We ran DFT-LDA on a neutral missing N atom (next to 2 Ge and 1 Si) in Ge3Si3N8 (R3, rhombohedral) (28-atom host supercell) and found that its avg. 1NN radial relaxation around the defect (+ outward, − inward) is -0.108 Å and its largest displacement magnitude among host-lattice atoms is 0.297 Å.
We ran PET-MAD-S 1.6+D3(BJ) (machine-learned potential) on a 2D sheet of Al6TeS2Se3 (remark: doubtful: the cell and its end members may not have kept one structure) and found that its mixing energy relative to isostructural Al2TeSe and Al2SSe sheets is -10.1 meV/atom.